{"formula": "TiN(111) with a complete O monolayer at the would-be N positions and 1/3 ML of H bound to O", "case": "surface Ti atom (bonded to 2 O and 3 N, and to O of the adsorbate; 1.1 Å below the adsorbate-free surface's top heavy atom; one of 3 alike) beside reacted butanal (turned into C4H9O2 (with OH from the slab, on Ti)), coverage 1.08 per nm²", "xc": "r2SCAN on r2SCAN+rVV10 geometries", "remark": "an idealized termination; other products may be lower", "net Bader charge of the titanium atom in the ground state [e]": 1.94, "QTAIM charge of Ti in the presence of the core hole, including the hole's charge [e]": 1.56, "spread of initial-state Ti 2p3/2 binding-energy shifts over like sites (maximum minus minimum) [eV]": 0.13}
{"formula": "amorphous Al2O3 with 7.2 OH per nm²", "case": "Ti atom (bonded to 4 Cl, and to 2 O of the surface) of intact adsorbed TiCl4, coverage 0.90 per nm²", "xc": "r2SCAN on r2SCAN+rVV10 geometries", "remark": "one small patch, and a learned potential made the glass; the surface is metastable, as it has a lower form; less sure, as electrons probably drifted into a level that the hole pulls down", "QTAIM charge of Ti in the presence of the core hole, including the hole's charge [e]": 1.83, "adsorbate Bader electron gain in the core-hole state (overstates charge transfer)": 0.39}
{"formula": "cubic strontium titanium oxide SrTiO3", "sg": "Pm-3m", "case": "cubic perovskite structure", "xc": "r2SCAN", "Bader charge of Ti (on the site beside 6 O) [e]": 2.33, "Bader charge of O (on the site beside 2 Ti) [e]": -1.32, "Bader charge of Sr (on the site beside 12 O) [e]": 1.62}
{"formula": "(001)-oriented monoclinic HfO2 between (001)-oriented Ti3AlC electrodes", "case": "Ti atom (bonded to 2 C at 2.02 Å, 1 O at 2.05 Å and 2 Al at 2.83 to 2.91 Å; bonded to the added O; 2.2 Å into the electrode from the electrode's outer plane) at interstitial O (4.1 Å into the electrode from the electrode's outer plane) in a stack", "xc": "r2SCAN", "remark": "one small model of the interface; the stack's own moments are left out", "ground-state net Bader charge on the titanium atom [e]": 1.37}